Simulation summary

Formula; Space group; Case; Functional; Result; observed
Sn3S2Se4; R3, rhombohedral; -; PBE+D3(BJ); "cell parameter a 6.550 Å; unit-cell edge length c 17.85 Å; theoretical density 5.527 g/cm3; average nearest-neighbor distance 2.654 Å; shortest bond length from S to its first coordination sphere 2.611 Å; d_max from S to its first coordination shell 2.614 Å"; -
zinc-blende ZnSe; F-43m; +2.4% biaxial strain in the (001) plane; WC; conduction-band effective mass 0.09 m_0; unstrained ZnSe (F-43m): electron mass = 0.147 m_e (single crystal, polaron mass, two-photon magnetoabsorption)
TaSn; P-3m1, trigonal; -; PBE; "theoretical density 10.04 g/cm3; average nearest-neighbor distance 2.776 Å; cell parameter a 4.436 Å; unit-cell edge length c 5.816 Å; average Ta-site bond length (4 nearest neighbors) 2.859 Å"; -
GaAlO3; R32; -3.6% biaxial strain in the (10-10) plane; PBE+SOC; "strain energy 32.13 meV per atom; average in-plane stress (tensile positive) -15.74 GPa"; -